First-principles data

1. Ni3Mn3Ga2 (space group Pmmm): PBEsol (remark: not the ground state) incompressibility 158 GPa
2. RuCo5 (space group Cmmm): PBEsol incompressibility 213 GPa
3. MoNi7 (space group Fm-3m): MACE-MPA-0 (machine-learned potential) incompressibility 221 GPa
4. LaY2RhPd2Sn3 (space group Amm2): MACE-MPA-0 (machine-learned potential) incompressibility 88 GPa